First-principles data

FeAl (space group Pm-3m), (110) surface, 6.0 Å film
functional: DFT-PBEsol
surface formation energy: 2.39 J/m²

rock-salt InP (space group Fm-3m), (110) surface, 9.8 Å film
functional: DFT-PBE
surface formation energy: 0.60 J/m²
experiment: InP (F-43m): surface energy = 0.86 J/m² ((110) face, fracture surface energy)

C4RuSc3 (space group Immm, no. 71), (100) facet, 4.9 Å thin film
functional: r2SCAN+D3(BJ)-ATM
remark: doubtful: it includes the strain energy of another functional's geometry
surface formation energy: 2.57 J/m²

MgAgN (space group Pnma), (010) surface, 7.1 Å film
functional: RPBE
surface formation energy: 0.94 J/m²

wurtzite zinc sulfide, (11-20) facet, 5.7 Å thin film
functional: PBEsol+D3(BJ)
remark: doubtful: it includes the strain energy of another functional's geometry
surface formation energy: 0.78 J/m²

Al2As2GaP (space group Cm, no. 8), (010) facet, 6.0 Å thin film
functional: MS2
remark: doubtful: it includes the strain energy of another functional's geometry
surface formation energy: 0.94 J/m²

Al2CoNi (space group P4/mmm, no. 123), (110) facet, 4.0 Å thin film
functional: MACE-MPA-0 (machine-learned potential)
surface formation energy: 1.91 J/m²

NiPtSi2 (space group P4mm, no. 99), (110) facet, 9.2 Å thin film
functional: DFT-PBEsol
surface formation energy: 0.92 J/m²

Al3CoNi2 (space group P-3m1, no. 164), (10-10) facet, 3.5 Å thin film
functional: PET-MAD-S 1.6 (machine-learned potential)
surface formation energy: 2.37 J/m²

LaNi2Si (space group R-3m, no. 166), (11-20) facet, 8.0 Å thin film
functional: SevenNet-0 (machine-learned potential)
surface formation energy: 0.98 J/m²

AlGa2P3 (space group Imm2, no. 44), (100) facet, 3.9 Å thin film
functional: DFT (LDA)
remark: doubtful: it includes the strain energy of another functional's geometry
surface formation energy: 0.83 J/m²

In2PSb (space group R-3m, no. 166), (11-20) facet, 3.9 Å thin film
functional: DFT-PBEsol
surface formation energy: 0.51 J/m²

MoSi2W (space group P-3m1, no. 164), (10-10) facet, 8.1 Å thin film
functional: DFT-PBEsol
surface formation energy: 2.36 J/m²

anatase-type zirconia, (001) facet, 10.8 Å thin film
functional: DFT-PBE
surface formation energy: 1.09 J/m²
experiment: ZrO2 (monoclinic, P21/c): mean surface energy = 1.9 J/m² (surface enthalpy, derived from experimental data)

CaCl2 (space group Fm-3m), (110) surface, 11.7 Å film
functional: r2SCAN+D3(BJ)
remark: doubtful: it includes the strain energy of another functional's geometry
surface formation energy: 0.42 J/m²

Cr3NiSb4 (space group P-3m1, no. 164), (10-10) facet, 10.3 Å thin film
functional: DFT (LDA)
remark: doubtful: it includes the strain energy of another functional's geometry
surface formation energy: 1.28 J/m²

AgIn3Ni (space group P3m1, no. 156), (11-20) facet, 9.3 Å thin film
functional: DFT (LDA)
remark: doubtful: it includes the strain energy of another functional's geometry
surface formation energy: 0.94 J/m²

indium monotelluride (InTe) (space group Fm-3m, no. 225), (001) facet, 6.3 Å thin film
functional: DFT-PBE
surface formation energy: 0.11 J/m²

C40 vanadium disilicide, (0001) facet, 10.6 Å thin film
functional: PW91
remark: doubtful: it includes the strain energy of another functional's geometry
surface formation energy: 2.09 J/m²

Mg3O4Zn (space group P4/mmm, no. 123), (110) facet, 4.2 Å thin film
functional: PBE+D3(BJ)
remark: doubtful: it includes the strain energy of another functional's geometry
surface formation energy: 1.25 J/m²

zincblende aluminum antimonide, (110) facet, 17.4 Å thin film
functional: SevenNet-l3i5+D3(BJ) (machine-learned potential)
surface formation energy: 0.68 J/m²

Al2GaSb3 (space group Imm2, no. 44), (010) facet, 13.1 Å thin film
functional: LAK
remark: doubtful: it includes the strain energy of another functional's geometry
surface formation energy: 0.68 J/m²

zinc-blende GaAs (space group F-43m), (110) surface, 8.0 Å film
functional: DFT-PBEsol
surface formation energy: 0.68 J/m²
experiment: surface energy = 0.86 J/m² (zinc-blende, (110) face)

In (space group Fm-3m), (001) surface, 14.4 Å film
functional: DFT-PBE
surface formation energy: 0.32 J/m²
experiment: In (phase not stated): mean surface energy = 0.674 J/m² (high temperature, printed temperature unit doubtful)

In3Pd2 (space group P-3m1, no. 164), (10-10) facet, 12.0 Å thin film
functional: PET-MAD-S 1.6 (machine-learned potential)
surface formation energy: 1.23 J/m²

LaFeSi (space group P4/nmm), (100) surface, 4.0 Å film
functional: DFT-PBE
remark: doubtful: it includes the strain energy of another functional's geometry
surface formation energy: 1.42 J/m²

alpha-HgNa, (001) facet, 10.7 Å thin film
functional: DFT-PBEsol
remark: doubtful: it includes the strain energy of another functional's geometry
surface formation energy: 0.31 J/m²

Ag3Pd (space group Pm-3m, no. 221), (111) facet, 7.1 Å thin film
functional: MACE-MPA-0 (machine-learned potential)
surface formation energy: 0.84 J/m²

CrMo3N4 (space group P-6m2, no. 187), (11-20) facet, 4.2 Å thin film
functional: DFT-PBEsol
remark: doubtful
surface formation energy: 2.63 J/m²

ScTiCN (space group R3m), (11-20) surface, 9.4 Å film
functional: PET-OMAD-S (machine-learned potential)
surface formation energy: 2.87 J/m²

Au2P2Pb (space group Cmcm, no. 63), (110) facet, 6.4 Å thin film
functional: PET-OMat-S (machine-learned potential)
surface formation energy: 0.29 J/m²

Ge2NiPt (space group Pmn2_1, no. 31), (100) facet, 7.2 Å thin film
functional: rev-vdW-DF2
remark: doubtful: it includes the strain energy of another functional's geometry
surface formation energy: 1.50 J/m²